Computed values

compound	system	functional	remark	activation barrier relative to the adsorbed state [eV]	saddle-point energy relative to the separated reactants [eV]	reverse reaction barrier with the products still adsorbed [eV]	Ea,overall (largest rise from any state to a later one, incl. desorption) [eV]
LaF3 (0001) surface	ligand transfer F* + CCl4 → Cl* + CFCl3, which hands Cl to a top La atom (originally bonded to 9 F), 1.33 nm² cell	r²SCAN+rVV10	this method missed its lab check on barriers; a lower path may exist; other bonds change too	1.68	1.12	2.00	1.68